Calculated properties

Formula & System & Theory & Remark & (+4/+3) charge transition level above the VBM of amorphous In$_{2}$O$_{3}$ [eV] \\
\hline
missing O atom with N added, near the boundary of amorphous HfO$_{2}$ on amorphous In$_{2}$O$_{3}$ & z = 5.4 Å into amorphous HfO$_{2}$, with z = 0 at interface 1 & HSE & one site in one model; a metastable level; the defect moves or rebonds away from this site; includes a wider rearrangement of the stack; an unsure charge correction; this method missed its lab check & 1.90 \\